Within r2SCAN+rVV10, InBr3 [No. 12] (at 300 K) is found to have a frequency below which heat is carried (50%) of 30 cm-1 and a frequency below which heat is carried (90%) of 78 cm-1. 2H-AgInO2 [P63/mmc] was studied in r2SCAN + spin-orbit coupling (remark: The undoped crystal's own electrons and holes change the coefficient by 10 μV/K or more up to 10¹⁸ per cm³ at 600 K and up to 10¹⁹ at 900 K, and the second set's often at heavier doping and lower temperature too. Those values, of which some even have their sign reversed, hang on the gap, and on giving electrons and holes the same relaxation time. r2SCAN usually makes a gap too narrow. HSE06 gives these bands a gap of 1.64 eV), where its undoped Seebeck coefficient with scattering by density of states (600 K) equals -562 μV/K and its undoped Seebeck coefficient with scattering by density of states (900 K) equals -368 μV/K. Valence-band holes in 3R-MoSeS [No. 160] was studied in HSE06 + spin-orbit coupling, where its Seebeck coefficient at 300 K (doping 1e+18 per cm³) equals 459 μV/K, its Seebeck coefficient at 300 K (doping 1e+19 per cm³) equals 264 μV/K, its Seebeck coefficient at 300 K (doping 1e+20 per cm³) equals 99 μV/K and its Seebeck coefficient at 300 K (doping 1e+21 per cm³) equals 27 μV/K. Within HSE06 + spin-orbit coupling, conduction-band electrons in RbBa4Sb3O [No. 140] is found to have a Seebeck coefficient at 900 K (doping 1e+18 per cm³) of -753 μV/K, a Seebeck coefficient at 900 K (doping 1e+19 per cm³) of -557 μV/K, a Seebeck coefficient at 900 K (doping 1e+20 per cm³) of -357 μV/K and a Seebeck coefficient at 900 K (doping 1e+21 per cm³) of -150 μV/K.